| Crystal | Symmetry | Case | Functional | Remark | Result |
|---|---|---|---|---|---|
| Hf4NbC5 | R-3m, no. 166 | - | r²SCAN | - | energy of formation -1.00 eV/atom |
| orthorhombic NiGe | Pnma | dilute Pt solute | r²SCAN | it replaces Ni; with a chemical potential of -0.53 eV for the replaced atom | heat of solution from its element -0.86 eV |
| ordered Ag2Te0.5S2.5 (101) | I4/m, no. 87 | outermost layer a half-occupied layer of S, subsurface Ag, S and Ag | r²SCAN | - | work function 5.22 eV |
| hafnium dioxide | - | migration of the Zr_Hf–v_Hf pair, monoclinic, q=-4 | RPA+ on HSE06's orbitals | this method missed its lab check | migration barrier (along [0 0 1]) 3.25 eV |
| Ca3Ga2P4 | C2/c, no. 15 | point defect Ga_i, in the growth that favours it most | r2SCAN with HSE06 band edges | - | formation energy with Fermi level in mid gap 2.47 eV |
| diopside (CaMgSi2O6) | C2/c | (010) surface, ending in half a plane of O over Ca | r²SCAN | - | surface energy 1.12 J/m2 |
| Mg13Al14 (100) | Im-3m, no. 229 | outermost layer Al, subsurface 4 Al | r²SCAN | - | surface energy 0.88 J/m2 |
| RhSe | Cmcm, no. 63 | - | r2SCAN+rVV10 | - | energy of formation -0.26 eV/atom |
| KSnPS4 | P21/c, no. 14 | point defect Sb_Sn, in the growth that favours it most | r2SCAN with HSE06 band edges | - | formation energy with Fermi level at valence band top (charge +1) -0.76 eV; formation energy with Fermi level at valence band top (charge 0) 0.87 eV; formation energy with Fermi level at valence band top (charge -1) 2.56 eV |
| cubic tripotassium antimonide | - | point defect Sn_Sb | r2SCAN+rVV10 with HSE06 band edges | - | transition level above valence band (+1/0) 0.55 eV; transition level below conduction band (+1/0) 0.92 eV; transition level above valence band (0/-1) 1.18 eV; transition level below conduction band (0/-1) 0.29 eV |
| Zn2GaO2N | Cmc21, no. 36 | point defect S_N | r2SCAN with HSE06 band edges | - | transition level above valence band (+1/0) 2.61 eV; transition level below conduction band (+1/0) 0.03 eV |
| ordered MgTe0.5Se0.5 | Cm, no. 8 | point defect Se_i, in the growth that favours it most | r2SCAN+rVV10 with HSE06 band edges | - | formation energy with Fermi level in mid gap 2.19 eV |
| Ta2NiSe7 | C2/m, no. 12 | - | r2SCAN+rVV10 | - | calculated layer band gap 0.00 eV |
| stannic iodate | P-1, no. 2 | point defect Li_i | r2SCAN+rVV10 with HSE06 band edges | further charges may be stable | zero phonon line (hole capture at charge 0) 3.04 eV; relaxation energy (hole capture at charge 0) 1.44 eV; mean phonon energy (hole capture at charge 0) 52 meV; lower bound on the Huang Rhys factor (hole capture at charge 0) 27.6; classical barrier to nonradiative capture (hole capture at charge 0) 0.44 eV; emission peak if radiative (hole capture at charge 0) 1.60 eV |
| Hf3ZrO8 | P-1 | N on O's site, site 2i at 0.05 0.48 0.62 | r2SCAN with HSE06 band edges | further charges may be stable | unpaired electrons (charge +3) 0.00; unpaired electrons (charge 0) 1; unpaired electrons (charge -1) 0.00 |
| ZnP2S6 | C2/c, no. 15 | point defect N_S, site 8f at 0.15 0.44 0.58 | HSE | further charges may be stable | transition level above valence band (0/-1) 0.52 eV; transition level below conduction band (0/-1) 2.53 eV |
| PbTi2O6 | C2/m, no. 12 | point defect Al_Pb | HSE | - | transition level above valence band (+3/-1) 1.53 eV; transition level below conduction band (+3/-1) 0.70 eV |
| Mn2CrSbO6 (001) | P21/c, no. 14 | outermost layer a half-occupied layer of Mn2O2, subsurface 2 O, from the bulk band edges | r2SCAN+U | - | electron affinity 3.04 eV |
| Ba2LaInTe5 (100) | Cmc21, no. 36 | outermost layer a half-occupied layer of Ba2LaInTe5, subsurface Ba2LaInTe5, from the bulk band edges | r2SCAN+rVV10 | - | electron affinity 3.80 eV |
| La5Si3N9 (001) | Cmce, no. 64 | outermost layer a half-occupied layer of La2N4, subsurface Si, from the bulk band edges | r²SCAN | - | electron affinity 1.82 eV |
| Ca3Ge2P4 | P21/c, no. 14 | point defect O_P, site 4e at 0.0 0.56 0.75, in the growth that favours it most | r2SCAN with HSE06 band edges | - | formation energy with Fermi level in mid gap 1.74 eV |
| LaScGe | I4/mmm | (101) surface, ending in half a plane of Sc over La | r²SCAN | - | work function 2.68 eV |
| BiScTe3 | R3m, no. 160 | point defect Te_Bi | r2SCAN+rVV10 with HSE06 band edges | further charges may be stable | zero phonon line (hole capture at charge -2) 0.65 eV; relaxation energy (hole capture at charge -2) 0.33 eV; mean phonon energy (hole capture at charge -2) 9 meV; lower bound on the Huang Rhys factor (hole capture at charge -2) 37.1; classical barrier to nonradiative capture (hole capture at charge -2) 0.07 eV; emission peak if radiative (hole capture at charge -2) 0.32 eV |
| Ta2Ge (210) | Pnma, no. 62 | outermost layer Ge, subsurface Ta | r²SCAN | - | outer atoms move out from slab middle (Ge) 0.11 Å |